formula & case & theory & remark & s-projected atomic spin population (PAW sphere) [electrons] & l = 1 projected spin population in the atom's PAW augmentation sphere [electrons] & l = 2 spin population in the atom's PAW augmentation sphere [electrons] \\
\hline
a-InGaZnO$_{4}$ obtained at a quenching rate of 3 K ps⁻¹ & Zn atom (neighbours O at 1.86, 1.92, 2.06 and 2.08 Å; nearest metal Ga at 2.83 Å; 4.13 Å from the defect) at interstitial H (charge 0; as H on metal; nearest metals In at 2.0 Å, Ga at 2.1 Å, Ga at 2.7 Å, Ga at 2.7 Å and In at 2.8 Å) & LAK on r2SCAN geometries & a learned potential made the glass; the structure isn't a minimum in HSE06; this form is never the stable one in HSE06 & 0.000 & 0.003 & 0.006 \\